First-principles data

Crystal & System & Method & Remark & Result \\
\hline
pair of neutral B and F atoms in vacuum & lowest-energy electronic solution found, classical scattering integral over the repulsive part of the pair potential, energy as E$_{CM}$ & scalar-relativistic LDA & not checked against measurements & momentum-transfer cross section at 100 eV 1.13 Å²; momentum-transfer cross section at 300 eV 0.612 Å²; momentum-transfer cross section at 1000 eV 0.217 Å²; momentum-transfer cross section at 3000 eV 0.0707 Å² \\
pair of neutral Cl and Ca atoms in vacuum & lowest-energy electronic solution found, classical scattering integral over the repulsive part of the pair potential, energy as E$_{CM}$ & scalar-relativistic CCSD(T) & not checked against measurements; less sure, as one determinant describes the pair poorly & momentum-transfer cross section at 1000 eV 0.902 Å²; momentum-transfer cross section at 3000 eV 0.391 Å² \\
pair of neutral O and Cu atoms in vacuum & lowest-energy electronic solution found, classical scattering integral over the repulsive part of the pair potential, energy as E$_{CM}$ & scalar-relativistic MP2 & not checked against measurements & momentum-transfer cross section at 100 eV 2.14 Å²; momentum-transfer cross section at 300 eV 1.22 Å²; momentum-transfer cross section at 1000 eV 0.605 Å²; momentum-transfer cross section at 3000 eV 0.271 Å² \\
pair of neutral S and Se atoms in vacuum & lowest-energy electronic solution found, classical scattering integral over the repulsive part of the pair potential, energy as E$_{CM}$ & scalar-relativistic LDA & not checked against measurements & momentum-transfer cross section at 100 eV 3.61 Å²; momentum-transfer cross section at 300 eV 2.11 Å²; momentum-transfer cross section at 1000 eV 1.05 Å²; momentum-transfer cross section at 3000 eV 0.498 Å² \\
pair of neutral Co and In atoms in vacuum & lowest-energy electronic solution found, classical scattering integral over the repulsive part of the pair potential, energy as E$_{CM}$ & scalar-relativistic MP2 & not checked against measurements; less sure, as one determinant describes the pair poorly; far from CCSD(T), as second order isn't enough & momentum-transfer cross section at 100 eV 4.39 Å²; momentum-transfer cross section at 300 eV 2.72 Å² \\
pair of neutral Si and Te atoms in vacuum & lowest-energy electronic solution found, classical scattering integral over the repulsive part of the pair potential, energy as E$_{CM}$ & scalar-relativistic r2SCAN & not checked against measurements & momentum-transfer cross section at 100 eV 4.16 Å²; momentum-transfer cross section at 300 eV 2.45 Å²; momentum-transfer cross section at 1000 eV 1.26 Å²; momentum-transfer cross section at 3000 eV 0.597 Å² \\
an isolated pair of neutral Zn and Ge atoms & lowest electronic state found, classical scattering by the repulsive part of the potential, by centre-of-mass energy & scalar-relativistic Hartree-Fock & not checked against measurements & momentum-transfer cross section at 100 eV 3.66 Å²; momentum-transfer cross section at 300 eV 2.33 Å²; momentum-transfer cross section at 1000 eV 1.27 Å²; momentum-transfer cross section at 3000 eV 0.646 Å² \\
pair of neutral Be and S atoms in vacuum & lowest-energy electronic solution found, classical scattering integral over the repulsive part of the pair potential, energy as E$_{CM}$ & scalar-relativistic ωB97M-V & not checked against measurements & momentum-transfer cross section at 100 eV 1.68 Å²; momentum-transfer cross section at 300 eV 0.792 Å²; momentum-transfer cross section at 1000 eV 0.311 Å²; momentum-transfer cross section at 3000 eV 0.104 Å² \\
pair of neutral Sr and Tl atoms in vacuum & lowest-energy electronic solution found, classical scattering integral over the repulsive part of the pair potential, energy as E$_{CM}$ & scalar-relativistic PBE0 & not checked against measurements & momentum-transfer cross section at 100 eV 5.64 Å²; momentum-transfer cross section at 300 eV 3.54 Å²; momentum-transfer cross section at 1000 eV 2.02 Å²; momentum-transfer cross section at 3000 eV 1.10 Å² \\
pair of neutral Ca and Pb atoms in vacuum & lowest-energy electronic solution found, classical scattering integral over the repulsive part of the pair potential, energy as E$_{CM}$ & scalar-relativistic ωB97M-V & not checked against measurements & momentum-transfer cross section at 100 eV 5.06 Å²; momentum-transfer cross section at 300 eV 3.04 Å²; momentum-transfer cross section at 1000 eV 1.62 Å²; momentum-transfer cross section at 3000 eV 0.841 Å² \\
an isolated pair of neutral Al and Ca atoms & lowest electronic state found, classical scattering by the repulsive part of the potential, by centre-of-mass energy & scalar-relativistic MP2 & not checked against measurements & momentum-transfer cross section at 100 eV 3.38 Å²; momentum-transfer cross section at 300 eV 1.75 Å²; momentum-transfer cross section at 1000 eV 0.756 Å² \\
pair of neutral Sr and Ag atoms in vacuum & lowest-energy electronic solution found, classical scattering integral over the repulsive part of the pair potential, energy as E$_{CM}$ & scalar-relativistic LDA & not checked against measurements & momentum-transfer cross section at 100 eV 4.78 Å²; momentum-transfer cross section at 300 eV 3.07 Å²; momentum-transfer cross section at 1000 eV 1.76 Å²; momentum-transfer cross section at 3000 eV 0.924 Å² \\
pair of neutral Co and Tc atoms in vacuum & lowest-energy electronic solution found, classical scattering integral over the repulsive part of the pair potential, energy as E$_{CM}$ & scalar-relativistic MP2 & not checked against measurements; less sure, as one determinant describes the pair poorly; far from CCSD(T), as second order isn't enough & momentum-transfer cross section at 100 eV 3.59 Å²; momentum-transfer cross section at 300 eV 2.36 Å²; momentum-transfer cross section at 1000 eV 1.36 Å²; momentum-transfer cross section at 3000 eV 0.734 Å² \\
pair of neutral Rb and Zr atoms in vacuum & lowest-energy electronic solution found, classical scattering integral over the repulsive part of the pair potential, energy as E$_{CM}$ & scalar-relativistic CCSD(T) & not checked against measurements & momentum-transfer cross section at 100 eV 5.14 Å²; momentum-transfer cross section at 300 eV 3.12 Å²; momentum-transfer cross section at 1000 eV 1.61 Å²; momentum-transfer cross section at 3000 eV 0.839 Å² \\
pair of neutral Fe and Zr atoms in vacuum & lowest-energy electronic solution found, classical scattering integral over the repulsive part of the pair potential, energy as E$_{CM}$ & scalar-relativistic r2SCAN & not checked against measurements & momentum-transfer cross section at 100 eV 3.50 Å²; momentum-transfer cross section at 300 eV 2.31 Å²; momentum-transfer cross section at 1000 eV 1.34 Å²; momentum-transfer cross section at 3000 eV 0.698 Å² \\
pair of neutral Cl and Pd atoms in vacuum & lowest-energy electronic solution found, classical scattering integral over the repulsive part of the pair potential, energy as E$_{CM}$ & scalar-relativistic ωB97M-V & not checked against measurements & momentum-transfer cross section at 100 eV 3.75 Å²; momentum-transfer cross section at 300 eV 2.36 Å²; momentum-transfer cross section at 1000 eV 1.27 Å²; momentum-transfer cross section at 3000 eV 0.617 Å² \\
pair of neutral Se and Xe atoms in vacuum & lowest-energy electronic solution found, classical scattering integral over the repulsive part of the pair potential, energy as E$_{CM}$ & scalar-relativistic Hartree-Fock & not checked against measurements & momentum-transfer cross section at 100 eV 5.43 Å²; momentum-transfer cross section at 300 eV 3.31 Å²; momentum-transfer cross section at 1000 eV 1.80 Å²; momentum-transfer cross section at 3000 eV 0.935 Å² \\
pair of neutral S and Hf atoms in vacuum & lowest-energy electronic solution found, classical scattering integral over the repulsive part of the pair potential, energy as E$_{CM}$ & scalar-relativistic LDA & not checked against measurements & momentum-transfer cross section at 100 eV 3.97 Å²; momentum-transfer cross section at 300 eV 2.47 Å²; momentum-transfer cross section at 1000 eV 1.30 Å²; momentum-transfer cross section at 3000 eV 0.671 Å² \\
pair of neutral Mg and Zn atoms in vacuum & lowest-energy electronic solution found, classical scattering integral over the repulsive part of the pair potential, energy as E$_{CM}$ & scalar-relativistic ωB97M-V & not checked against measurements & momentum-transfer cross section at 100 eV 2.91 Å²; momentum-transfer cross section at 300 eV 1.71 Å²; momentum-transfer cross section at 1000 eV 0.822 Å²; momentum-transfer cross section at 3000 eV 0.377 Å² \\
pair of neutral Ca and Ni atoms in vacuum & lowest-energy electronic solution found, classical scattering integral over the repulsive part of the pair potential, energy as E$_{CM}$ & scalar-relativistic PBE0 & not checked against measurements & momentum-transfer cross section at 100 eV 3.00 Å²; momentum-transfer cross section at 300 eV 1.83 Å²; momentum-transfer cross section at 1000 eV 0.997 Å²; momentum-transfer cross section at 3000 eV 0.494 Å² \\
pair of neutral Mg and W atoms in vacuum & lowest-energy electronic solution found, classical scattering integral over the repulsive part of the pair potential, energy as E$_{CM}$ & scalar-relativistic MP2 & not checked against measurements; less sure, as one determinant describes the pair poorly & momentum-transfer cross section at 300 eV 2.25 Å²; momentum-transfer cross section at 1000 eV 1.14 Å²; momentum-transfer cross section at 3000 eV 0.578 Å² \\
pair of neutral Sr and Os atoms in vacuum & lowest-energy electronic solution found, classical scattering integral over the repulsive part of the pair potential, energy as E$_{CM}$ & scalar-relativistic CCSD(T) & not checked against measurements & momentum-transfer cross section at 100 eV 4.88 Å²; momentum-transfer cross section at 300 eV 3.25 Å²; momentum-transfer cross section at 1000 eV 1.89 Å² \\
an isolated pair of neutral Pt atoms & lowest electronic state found, classical scattering by the repulsive part of the potential, by centre-of-mass energy & scalar-relativistic MP2 & not checked against measurements & momentum-transfer cross section at 100 eV 5.55 Å²; momentum-transfer cross section at 300 eV 3.77 Å² \\
pair of neutral Zr and Rh atoms in vacuum & lowest-energy electronic solution found, classical scattering integral over the repulsive part of the pair potential, energy as E$_{CM}$ & scalar-relativistic PBE0 & not checked against measurements & momentum-transfer cross section at 100 eV 4.41 Å²; momentum-transfer cross section at 300 eV 2.98 Å²; momentum-transfer cross section at 1000 eV 1.75 Å²; momentum-transfer cross section at 3000 eV 0.928 Å² \\